First-principles data

* (101) surface of α-cristobalite SiO2 with 4.9 Q³ silanols/nm², band of the antisymmetric deformation of CH3 bonded to N (mixed with the antisymmetric deformation of CH3 bonded to C; 4 modes per cell) at the reacting site after the step O-H* + Mo(NtBu)2(NMe2)2 → O-Mo(NtBu)2(NMe2)* + HNMe2, 1.6 nm² cell: r²SCAN+rVV10 (remark: such values missed their lab check in r2SCAN+rVV10; the product may have lower forms) lowest harmonic normal-mode frequency within the band 1458 cm^-1, harmonic frequency ω of the band's highest-frequency mode 1495 cm^-1
* amorphous phase of In-Ga-Zn-O with 2:1:1 cation stoichiometry, In atom (bonded to 5 O; 3.94 Å from the defect) at interstitial H (charge -1; as a hydroxyl; nearest metals Zn at 2.4 Å, Ga at 2.9 Å, In at 2.9 Å, In at 2.9 Å and In at 3.0 Å): HSE06 on r²SCAN geometries (remark: such values missed their lab check, which had only other elements; a learned potential made the glass; it may ionize in a larger cell; metals trap two of the electrons, and in HSE06 such forms are almost never as stable as charge +1) ¹¹⁵In quadrupolar coupling constant C_Q -341 MHz
* amorphous In-Ga-Zn oxide (In:Ga:Zn = 4:1:1), H atom (neighbours In at 1.86 Å (which has 5 O), In at 1.89 Å (5 O); nearest O at 2.33 and 2.45 Å) at an O vacancy holding one H (charge -1; as H on metal; the missing O was bonded to 3 In and 1 Ga; nearest metals In at 1.6 Å, In at 1.7 Å, In at 2.5 Å, In at 3.3 Å and In at 3.4 Å): HSE06 on r²SCAN geometries (remark: such values missed their lab check, which had only other elements; a learned potential made the glass; it may ionize in a larger cell; metals trap two of the electrons, and in HSE06 such forms are almost never as stable as charge +1) ²H C_Q 0.053 MHz, asymmetry parameter of the nuclear quadrupole interaction 0.55
* amorphous InGaZnO4, Ga atom (bonded to 4 O; 3.93 Å from the defect) at an O vacancy holding one H (charge -1; as H on metal; the missing O was bonded to 2 Ga and 2 Zn; nearest metals Zn at 2.0 Å, Ga at 2.0 Å, Zn at 2.0 Å, Ga at 2.4 Å and Zn at 3.3 Å): LAK on r²SCAN geometries (remark: such values missed their lab check; a learned potential made the glass; metals trap two of the electrons, and in HSE06 such forms are almost never as stable as charge +1; the sign means little, as η is near 1) ⁷¹Ga C_Q 13.8 MHz
* dysprosium-doped wurtzite AlN (33.3% of cation sites), stress-free, one quasi-random Al32Dy16N48 cell: DFT (LDA) stiffened longitudinal acoustic velocity along c 6.72 km s⁻¹
* aluminium (Al) (Fm-3m, #225), interstitial N (N(i)) diffusion, under 1 bar of N2, as if the solution stayed dilute and no compound formed: RPBE + harmonic transition-state theory on rescaled r²SCAN geometries and vibrations (remark: the same calculation in r2SCAN missed its lab check on diffusivities; beyond the dilute limit, so only a formal value) log10 P (permeability in atoms/m/s, T = 100 °C) 10.7, log10 P (permeability in atoms/m/s, T = 400 °C) 14.2
* HfF4(100) surface, reaction Hf* + 4 F* + 2 C2H6(g) → Hf vacancy + HfF2(C2H5)2(g) + 2 HF(g) at a top Hf atom (originally bonded to 6 F), 1.52 nm² cell: HSE06-D3(BJ)//r²SCAN+rVV10 (remark: r2SCAN+rVV10 missed its lab check on which materials etch) overall reaction energy, normalised to the number of atoms removed 7.85 eV
* amorphous phase of In-Ga-Zn-O with 1:3:2 cation stoichiometry, O atom (bonded to 2 Ga and 1 Zn; to 1 Ga and 2 Zn without the defect; 2.02 Å from the defect) at an O vacancy (charge 0; the missing O was bonded to 3 Ga; nearest metals Ga at 1.4 Å, Ga at 1.7 Å, Ga at 1.9 Å, Zn at 3.5 Å and Zn at 3.5 Å): DFT (r2SCAN) (remark: not checked against measurements; a learned potential made the glass; with the core hole its sign may differ) O 1s BE shift (initial state only) vs. mean O BE of the defect-free film -0.14 eV, defect-induced initial-state shift in the O 1s binding energy of the same atom 0.33 eV
* gaseous NiHI: ωB97M-V//PBE0-D3(BJ) spin multiplicity 2S+1 of the electronic ground state 3
* amorphous In-Ga-Zn oxide (In:Ga:Zn = 1:2:1), O atom (bonded to 2 In and 1 Ga at 1.83 to 2.11 Å), defect-free, quenched sample 1: HSE06 on r²SCAN geometries (remark: such values missed their lab check; a learned potential made the glass) C_Q(¹⁷O) 6.54 MHz
* wurtzite AlN (P63mc), Ge on N's site, charge +1, spin 1, about Cs symmetry, nucleus: Al with 3 N at 1.86 to 1.88 Å and 1 Ge at 2.28 Å, 2.28 Å from the atom with the most spin: hybrid DFT (HSE06) (remark: the sign means little, as η is near 1) ²⁷Al quadrupolar coupling constant -4.77 MHz, nuclear quadrupole coupling asymmetry η 0.92
* bare molybdenum(110), MoCl5 adsorbed on a full inhibitor layer of pentanenitrile (bound by BuCN → C5H8N* + ½ H2; 2.6 per nm²), less one molecule per cell,, 1.54 nm² cell, gas at 10 Pa: transition-state theory on optB88-vdW//r²SCAN+rVV10 (remark: not checked against measurements; with estimated vibrations) log10 θeq of the intact molecule at 400 °C, neglecting reactions 0.0
* oxygen vacancy in amorphous In–Zn–O (In:Zn = 1:2), Fermi level at the conduction band minimum, against ½O2: DFT (r2SCAN) (remark: a learned potential made the glass; not checked against measurements) standard deviation of the site-dependent formation energy for the charge state q = +2 0.62 eV
* gas-phase reaction SiCl3N(CH3)2 → SiCl3NCH3 + CH3: a collision-limit estimate on ωB97M-V//PBE0-D3(BJ) with Lindemann falloff (remark: not checked against measurements) decadic logarithm of the maximum rate coefficient in s⁻¹ at 300 °C in 100 Pa of N2 -13.7
* aqueous Si(NH2)2(OH)-OSiH3, before any attack on the bond shown by the dash: B3LYP-D4/C-PCM Si–O(leaving group) distance 1.643 Å
* dangling bond on a Si atom back-bonded to three Si, near the interface between SiO2 and Si-strained Si0.75Ge0.25(001), 0.8 Å into the Si0.75Ge0.25 from interface 2, total charge 0, reaction: Si• + H2 → Si-H + H: DFT (r2SCAN) (remark: one path at one site in one model; the released atom ends up bonded, not free; an end point may not be fully relaxed; the path dips below its end; the same calculation in HSE06 missed its lab check) backward barrier 0.87 eV, energy of reaction (final minus initial state) 0.21 eV
* non-crystalline Si3N4 with 4.3 surface NH2 and 4.3 surface NH per square nanometer, reaction N-H* + Hf(NEtMe)4 → N-Hf(NEtMe)3* + HNEtMe (Hf(NEtMe)4 = tetrakis(ethylmethylamido)hafnium) at a full inhibitor layer of acetic acid (bound by AcOH + NH2* → C2H3O2* + NH3; 4.3 per nm²), less one molecule per cell,, 1.16 nm² cell: r²SCAN+rVV10 (remark: not checked against measurements; its edge-sharing tetrahedra may be unusually reactive; one patch of a glass that a learned potential made; the slab has a lower form) transition-state energy relative to the separated reactants 0.07 eV, TS energy on the inhibited surface relative to that on the uninhibited surface, each at its best site 0.84 eV, energy change of reaction from isolated reactants to adsorbed products -0.15 eV, overall energy change of reaction from isolated reactants to isolated products 0.00 eV
* aqueous cleavage of the Si-O bond of SiF3-OB(OH)3⁻ (a cluster model of borosilicate glass) by F⁻, 3 further explicit waters, etchant at 1 mol/L, associative path: B3LYP-D4/C-PCM (remark: this method missed its lab check; continuum solvation is poor at so high a charge) Gibbs free energy at 25 °C of the upper point relative to the lower point (points taken from the ωB97M-V barrier) 49.6 kJ/mol
* molybdenum monophosphide (MoP) (P-6m2, #187), free-standing (0001) nanofilm (thickness 1.11 nm), 7 atomic layers, both faces Mo-terminated, with 5.5 F atoms/nm² adsorbed in an ordered layer on the top face, 300 K, current along [11-20]: DFT (r2SCAN) (remark: not checked against measurements; magnetic here, unlike the bulk, perhaps spuriously; functionals differ widely on its moments) ballistic conductance per unit width for a Fermi level shift of -0.2 eV 8.65 G₀/nm, ballistic conductance per unit width for a Fermi level shift of -0.1 eV 7.88 G₀/nm, ballistic conductance per unit width for a Fermi level shift of +0.1 eV 6.41 G₀/nm, ballistic conductance per unit width for a Fermi level shift of +0.2 eV 6.68 G₀/nm
* zinc-blende Ge0.5Si0.5, substitutional Hf on the Ge site (Hf(Ge)), ordered model, neutral, Hf relaxed off the site, 1e20 defects/cm³: r²SCAN + T-matrix and Boltzmann transport (remark: this method missed its lab check; the real, disordered material conducts heat much less well) κL reduction at room temperature 78 %, defect contribution to the thermal resistivity at room temperature 28 m K/kW
* isolated N⁰–K⁰ atom pair, lowest electronic state found, relative to the separate atoms: scalar-relativistic LDA (remark: not checked against measurements) interatomic potential at 1.4 Å 2.627 eV, interatomic potential at 1.5 Å 1.565 eV, interatomic potential at 1.6 Å 0.906 eV, interatomic potential at 1.8 Å -0.276 eV, interatomic potential at 2 Å -1.181 eV, interatomic potential at 2.2 Å -1.462 eV
* a regular O atom near the interface of amorphous HfO2 on amorphous In3GaZn2O8, 6.6 Å into the amorphous In3GaZn2O8 from interface 2, total charge +1, reaction: O-H → H on another O, sought towards the channel's middle: r²SCAN + transition-state theory with a kT/h prefactor (remark: one path at one site in one model; may include a change elsewhere in the stack; not checked against measurements) log10(kf/s⁻¹) with zero-point energy correction at 125 °C -4.2, log10(kf/s⁻¹) with zero-point energy correction at 400 °C 3.0, common logarithm of the zero-point-corrected back-reaction rate in s⁻¹ at 125 °C -4.1, common logarithm of the zero-point-corrected back-reaction rate in s⁻¹ at 400 °C 3.1
* h-BN (P63/mmc), interstitial Au, in the growth that favours it most, with chemical potentials relative to the elements of 0 eV for Au: r²SCAN+rVV10 with HSE06 band edges (remark: a lower state may be missing; the defect may not keep this charge in a larger cell; an unsure finite-size correction; not checked against measurements) E_form at the VBM (q = +2) 2.76 eV
* clean Si(001)-2×1, band of the rock of SiH3 bonded to C (the higher in wavenumber of 2 such; 2 modes per cell) at the reacting site after the step SiH4(g) → SiH3* + H* (at the two atoms of one dimer (bare Si and bare C)), 2.4 nm² cell: DFT (PBEsol) (remark: not checked against measurements; the product may have lower forms) surface-normal component of the infrared intensity per cell 0.8 km/mol
* ordered Hf0.5Zr0.5O2 (Cmmm, #65), substitutional Ti on the Hf site (Ti(Hf)): G₀W₀@r²SCAN + r²SCAN relaxation energies (remark: less sure for a partly filled d or f shell; the host's gap may be too narrow; not converged with the cell's size; not checked against measurements) acceptor ionization energy (0/1-) 3.89 eV
* atomic F adsorbed on Si-terminated hexagonal MoSi2(10-11): optB88-vdW//rev-vdW-DF2 (remark: the same calculation in rev-vdW-DF2 missed its lab check on binding energies) ΔG_ads (harmonic approximation, 200 °C, 10 Pa) -4.09 eV, ΔG_ads (harmonic approximation, 300 °C, 10 Pa) -3.89 eV, ΔG_ads (harmonic approximation, 400 °C, 10 Pa) -3.68 eV
* the reaction RuO2* → RuO* + O* on Ru(0001) precovered with 5.9 N per nm², 1.02 nm² cell: harmonic transition-state theory on RPBE//rev-vdW-DF2 log10(k1/s⁻¹), forward step, T = 200 °C 7.5, log10(k1/s⁻¹), forward step, T = 300 °C 8.4, log10(k1/s⁻¹), forward step, T = 400 °C 9.0, log10 of the reverse reaction rate per site in s⁻¹ at unit coverages and 300 °C 5.7
* single Y atom on suspended single-layer 1H-MoS2 with one V_S in the top face, at the transition state for passing through: r²SCAN+rVV10 atom height above the monolayer mid-plane -0.65 Å, q_Bader(Y) 1.60 e, μ_Y (Hirshfeld) 0.16 Bohr magnetons, M_tot 1 Bohr magnetons, shortest Y-S distance 2.41 Å, shortest Y-Mo distance 2.57 Å
* Ru(CO)3* dissociation to Ru(CO)2* + CO* on RuAl(100)-Al: rev-vdW-DF2 (remark: this method puts whole depositions too far uphill) energy change of the surface reaction, each species adsorbed on its own 0.96 eV
* 3C-carborundum (F-43m, #216), substitutional Hf on the C site (Hf(C)), charge +2, Hf relaxed off the site, like an interstitial beside a vacancy, no free-carrier scattering: PBEsol (partly with r²SCAN force constants) + T-matrix and Boltzmann transport (remark: the same calculation in r2SCAN missed its lab check on dopants that give free carriers; the defect's scattering is probably a little low; may not be converged in the phonon mesh; from a small supercell, whose images affect the defect strongly) defect concentration for a 10% reduction in lattice thermal conductivity at room temperature 7.7e+17 cm⁻³, defect concentration for a 50% reduction in lattice thermal conductivity at room temperature 1.6e+19 cm⁻³
* TiN (Fm-3m), I trapped at a vacancy of N, I next to 6 Ti and 12 N: RPBE on rescaled r²SCAN geometries (remark: not checked against measurements; the small cell strains the interstitial, raising its energy; the small cell strains the trapped impurity, raising its energy) interstitial I–vacancy binding energy without zero-point correction (positive = attractive) 5.81 eV, energy released when the vacancy captures an interstitial I atom (positive if exothermic, with r²SCAN zero-point correction) 5.81 eV
* BO/Rh(111): optB88-vdW//rev-vdW-DF2 (remark: the same calculation in rev-vdW-DF2 missed its lab check) ΔE_form with BH3, H2O and H2 gases as the energy reference -2.11 eV